{"formula": "Ta5Mo2", "sg": "C2/m", "xc": "PET-OMat-S (machine-learned potential)", "shear modulus (Hill average) [GPa]": 57.27, "Young's modulus (Hill average) [GPa]": 157.1, "Poisson's ratio (Hill average)": 0.372, "longitudinal speed of sound in a polycrystal [km/s]": 4.341, "transverse speed of sound in a polycrystal [km/s]": 1.961, "elastic Debye temperature [K]": 253.7}
{"formula": "Zr2Zn3", "sg": "Cmcm", "xc": "r²SCAN+SOC", "remark": "doubtful: it includes the strain energy of another functional's geometry", "energy of formation [eV/atom]": -0.31}
{"formula": "ordered Cd0.6Hg0.4Se", "sg": "R3m", "case": "Cu on the Cd site (site 3 of 3), x_Cu = 8.33%", "xc": "OFR2", "remark": "doubtful: the moment doesn't fit the electron count, so bands are partly filled on this k-mesh", "net spin moment of the cell [μB]": 0.521, "largest spin moment on one atom [μB]": 0.135}
{"formula": "Sr4Ni4Sb3AsN2", "sg": "P1", "xc": "MACE-MPA-0 (machine-learned potential)", "bulk modulus [GPa]": 47}
{"formula": "Co7Ga", "sg": "Fm-3m", "case": "Pb on the Ga site, 1-in-4 replacement", "xc": "r2SCAN", "lattice constant a [Å]": 7.166, "mean distance from the doped site to its 12 nearest neighbours [Å]": 2.626, "change in volume per atom [%]": 2.834}
{"formula": "MnPd4Cu4", "sg": "I4/mmm", "xc": "PBEsol", "bulk modulus [GPa]": 178}
{"formula": "Ir2Ga", "sg": "P2/m", "case": "Pd on the Ir site (next to 6 Ga and 7 Ir), 1-in-16 replacement", "xc": "r²SCAN+rVV10", "substitution energy [eV]": -0.39}
{"formula": "Mn6Ga5Al", "sg": "Cmmm", "case": "(010) surface, 17.1 Å film", "xc": "PBEsol", "work function [eV]": 4.58}
{"formula": "CaPdNiP2", "sg": "I-4m2", "xc": "r2SCAN", "density of states within about 0.2 eV of the Fermi level [states/eV per atom]": 0.413}
{"formula": "HfTi4NbN6", "sg": "P4mm", "case": "Pb on the Hf site, 1-in-4 replacement", "xc": "HSE06", "density of states within about 0.4 eV of the Fermi level [states/eV per atom]": 0.263}
{"formula": "TbNi2Ge2 (100) surface", "sg": "I4/mmm", "case": "4.0-Å-thick slab", "xc": "PBEsol", "surface energy [J/m2]": 1.55}
{"formula": "Ca3Mg3In2Ga", "case": "(10-10)-cut slab, film thickness ~14 Å, plane indexed on the ordered lattice, Li replacing the outermost Ca atoms", "xc": "WC", "remark": "doubtful", "density of states within about 0.2 eV of the Fermi level [states/eV per atom]": 0.481}
{"formula": "GeTe", "sg": "P212121", "case": "two-dimensional (2D) nanosheet, 2L", "xc": "r²SCAN+rVV10", "ionization energy [eV]": 4.91}
{"formula": "IrRh7", "sg": "Fm-3m", "case": "Co substituting for Ir, 1 in 4", "xc": "PBEsol", "density of states within about 0.4 eV of the Fermi level [states/eV per atom]": 1.302, "spin polarisation near the Fermi level [%]": -1.89, "largest spin moment on one atom [μB]": 1.665}
{"formula": "Nb2C", "sg": "P-3m1", "xc": "PBEsol+DMFT", "largest lasting moment of a d shell in the paramagnet [μB]": 0.093, "largest instantaneous moment of a d shell [μB]": 1.682}
{"formula": "InGa2AsSb2 (010) surface", "sg": "Imm2", "case": "12.9-Å-thick slab", "xc": "HISS", "remark": "doubtful: it includes the strain energy of another functional's geometry", "surface energy [J/m2]": 0.55}
{"formula": "TeO2", "sg": "C2/c", "case": "Sc on the Te site, 1-in-8 replacement", "xc": "r²SCAN+rVV10", "lattice constant a [Å]": 6.879, "lattice constant b [Å]": 4.975, "lattice constant c [Å]": 5.337, "mean distance from the doped site to its 4 nearest neighbours [Å]": 2.085, "change in volume per atom [%]": -3.468}
{"formula": "Cu2O3 (010) surface", "sg": "Fdd2", "case": "14.9-Å-thick slab", "xc": "HSE06", "mean distance to the nearest neighbour [Å]": 1.785, "distance between the film's outermost nuclei [Å]": 13.47, "shortest distance between two atoms [Å]": 1.740}
{"formula": "Cs2CuMnCl6 (100) surface", "sg": "I4/mmm", "case": "10.8-Å-thick slab", "xc": "HSE06", "net moment [μB/atom]": 0.40}
{"formula": "CoCuSn3", "sg": "P63mc", "xc": "r2SCAN", "density [g/cm³]": 8.227, "mean distance to the nearest neighbour [Å]": 2.593, "lattice constant a [Å]": 4.198, "lattice constant c [Å]": 12.66, "mean distance from Cu to its 8 nearest neighbours [Å]": 2.732, "mean distance from Co to its 8 nearest neighbours [Å]": 2.619}
{"formula": "VPt3S2Se6", "sg": "Pm", "xc": "HSE12s", "net moment [μB/atom]": 0.14}
{"formula": "Ca2Fe3RuSi2P2", "sg": "C2", "xc": "PET-OMat-S (machine-learned potential)", "transverse speed of sound in a polycrystal [km/s]": 3.925, "elastic Debye temperature [K]": 520.4}
{"formula": "CaLa2Te3 (10-10) surface", "sg": "P-3m1", "case": "15.5-Å-thick slab", "xc": "BLYP", "work function [eV]": 3.08}
{"formula": "LiScZrCoCu2Al3", "sg": "Pm", "xc": "r2SCAN", "theoretical band gap [eV]": 0.00}
{"formula": "TlCr5Se8", "sg": "P-1", "case": "vanadium on the Cr site (site 1 of 3), 1-in-10 replacement", "xc": "r2SCAN", "lattice constant a [Å]": 3.666, "lattice constant b [Å]": 9.122, "lattice constant c [Å]": 9.709, "mean distance from the doped site to its 6 nearest neighbours [Å]": 2.543, "change in volume per atom [%]": 0.926}
{"formula": "ullmannite-type IrSbSe", "sg": "P213", "xc": "PET-OMAD-S (machine-learned potential)", "volume [Å³/atom]": 19.7}
{"formula": "SrVO3", "sg": "P21/m", "case": "Nb on the vanadium site, 1-in-6 replacement", "xc": "HSE06", "remark": "doubtful", "theoretical widest gap near the Fermi level [eV]": 1.621}
{"formula": "RuFeIr3 (001) surface", "sg": "C2/m", "case": "10.2-Å-thick slab", "xc": "r2SCAN", "remark": "doubtful", "density of states within about 0.2 eV of the Fermi level [states/eV per atom]": 0.949, "spin polarisation near the Fermi level [%]": -7.10, "largest spin moment on one atom [μB]": 2.874}
{"formula": "Zn2SiO4 phase II", "case": "B on the Zn site, 1-in-12 replacement", "xc": "PET-OMat-S (machine-learned potential)", "substitution energy [eV]": 0.62}
{"formula": "TaMoN2", "sg": "P-6m2", "case": "(11-20) surface, 7.2 Å film", "xc": "BEEF-vdW", "density of states within about 0.2 eV of the Fermi level [states/eV per atom]": 0.563}
{"formula": "Ba2AuTe2F2", "sg": "P-4m2", "case": "neutral Ba vacancy defect, 28-atom supercell, elemental reference states", "xc": "r²SCAN+SOC", "defect formation energy [eV]": 6.01}
{"formula": "TaCo4Al5 (101) surface", "sg": "P4/mmm", "case": "5.6-Å-thick slab", "xc": "PBEsol", "surface energy [J/m2]": 2.85}